compound & symmetry & system & theory & remark & substitutional energy [eV] \\
\hline
Ta$_{2}$WMo$_{2}$Si$_{3}$ & C2/c & Ti substitutional on Ta, 1/8 substitution & LDA & doubtful: it includes the strain energy of another functional's geometry & -0.55 \\
H$_{4}$CdCN$_{2}$OCl$_{2}$ & P-1 & Br substitutional on Cl (2-fold site), 1/8 substitution & rVV10 & doubtful: the cell isn't fully relaxed & 0.32 \\
BaSn$_{3}$S$_{4}$ & Pm & In substitutional on Sn (site 3 of 3), 1/12 substitution & r2SCAN & - & 0.30 \\
ordered GaP$_{0.625}$As$_{0.375}$ & P1 & Ge substitutional on As (site 3 of 3), 1/6 substitution & BEEF-vdW & doubtful: it includes the strain energy of another functional's geometry & 1.17 \\